DFT results

r²SCAN gives orthorhombic In$_{2}$GaBSb$_{2}$P$_{2}$ (Pmm2) an average DOS within approximately ±0.4 eV of the Fermi level of 0.127 states/eV per atom, a frequency of the highest optical mode at Γ in the computed cell of 544.3 cm⁻¹ and a formation energy referenced to the Pmm2 phases of In$_{2}$GaBSb$_{4}$ and In$_{2}$GaBP$_{4}$ of 84.61 meV per atom. GGA-PBEsol gives cubic nickel selenide (NiSe) (Fm-3m) an average DOS within approximately ±0.4 eV of the Fermi level of 0.754 states/eV per atom and a frequency of the highest optical mode at Γ in the computed cell of 181.8 cm⁻¹. r2SCAN+rVV10 gives orthorhombic Sr$_{2}$Ni$_{2}$InSn$_{5}$ (Amm2) an average DOS within approximately ±0.4 eV of the Fermi level of 0.348 states/eV per atom. vdW-DF2 gives hexagonal Ti$_{3}$Ir$_{2}$Ga$_{3}$ (P-62m) an average DOS within approximately ±0.4 eV of the Fermi level of 0.543 states/eV per atom. DFT-LDA gives tetragonal Zr$_{3}$ZnIn$_{2}$ (P4/mmm) an average DOS within approximately ±0.4 eV of the Fermi level of 0.757 states/eV per atom. optB88-vdW gives cubic Ti$_{6}$InGaN$_{2}$ (Fm-3m) an average DOS within approximately ±0.4 eV of the Fermi level of 1.139 states/eV per atom. HISS predicts that monoclinic Sc$_{3}$HfZr$_{2}$Ni$_{6}$ (C2/m) has an average DOS within approximately ±0.4 eV of the Fermi level of 0.476 states/eV per atom. GGA-PBEsol predicts that orthorhombic HfRh$_{2}$Zn (Immm) has an average DOS within approximately ±0.4 eV of the Fermi level of 0.267 states/eV per atom.